First-principles data

1. Pb2AgLiS3 (space group No. 8), keeping the NaLiPb2S3 lattice: PBEsol shear modulus (Hill average) 14.23 GPa, Young's modulus (Hill average) 34.61 GPa, Poisson's ratio (Hill average) 0.216, longitudinal speed of sound in a polycrystal 2.601 km/s, transverse speed of sound in a polycrystal 1.565 km/s